Computed values

| Formula | Space group | Case | Theory | Remark | Result |
|---|---|---|---|---|---|
| bixbyite In2O3 | Ia-3, cubic | V_O-V_O complex, most stable configuration of each charge state | HSE06 | the pair may not be bound; not checked against measurements | formation energy change ΔE_form at the VBM for defect charge +4 and a -1.5% hydrostatic change in cell volume 163 meV; formation energy change ΔE_form at the VBM for defect charge +4 and a +1.5% hydrostatic change in cell volume -171 meV; change in defect formation energy at -2% biaxial strain in the (001) plane, most favorable orientation, charge state +4, Fermi level at the VBM 280 meV; change in defect formation energy at +2% biaxial strain in the (001) plane, most favorable orientation, charge state +4, Fermi level at the VBM -185 meV; formation energy at -1% strain under [110] uniaxial stress relative to the unstrained crystal, charge state +4, energetically most favourable orientation, Fermi level at the valence band maximum 10 meV; formation energy at +1% strain under [110] uniaxial stress relative to the unstrained crystal, charge state +4, energetically most favourable orientation, Fermi level at the valence band maximum -79 meV |
| diamond cubic Si | - | point defect Be_i, most stable configuration of each charge state | HSE06 | - | formation energy change ΔE_form at the VBM for defect charge +1 and a -1.5% hydrostatic change in cell volume 44 meV; formation energy change ΔE_form at the VBM for defect charge +1 and a +1.5% hydrostatic change in cell volume -42 meV; change in defect formation energy at -2% biaxial strain in the (001) plane, most favorable orientation, charge state +1, Fermi level at the VBM 159 meV; change in defect formation energy at +2% biaxial strain in the (001) plane, most favorable orientation, charge state +1, Fermi level at the VBM 87 meV; formation energy at -1% strain under [110] uniaxial stress relative to the unstrained crystal, charge state +1, energetically most favourable orientation, Fermi level at the valence band maximum 61 meV; formation energy at +1% strain under [110] uniaxial stress relative to the unstrained crystal, charge state +1, energetically most favourable orientation, Fermi level at the valence band maximum -10 meV |
| wurtzite AlN | P6_3mc, hexagonal | Li_Al-B_Al complex, most stable configuration of each charge state | HSE06 | not checked against measurements | ΔEf (q = 0) at a hydrostatic volume change ΔV/V0 = -1.5% -125 meV; ΔEf (q = 0) at a hydrostatic volume change ΔV/V0 = +1.5% 110 meV; change in defect formation energy at -2% biaxial strain in the (001) plane for charge state 0 -192 meV; change in defect formation energy at +2% biaxial strain in the (001) plane for charge state 0 90 meV; formation enthalpy change of the defect in charge state 0 with uniaxial loading along [100] to -1% strain, preferred orientation -51 meV; formation enthalpy change of the defect in charge state 0 with uniaxial loading along [100] to +1% strain, preferred orientation 2 meV |
| L12 Al3Sc | - | point defect Ti_Sc | PBEsol | not checked against measurements | hydrostatic strain-induced shift in formation energy at ΔV/V = -1.5% -57 meV; hydrostatic strain-induced shift in formation energy at ΔV/V = +1.5% 56 meV; E_f(ε) − E_f(0) for biaxial strain ε = -2% in the (001) plane -128 meV; E_f(ε) − E_f(0) for biaxial strain ε = +2% in the (001) plane 107 meV; formation energy relative to the unstrained crystal at -1% strain under [100] uniaxial stress -25 meV; formation energy relative to the unstrained crystal at +1% strain under [100] uniaxial stress 23 meV |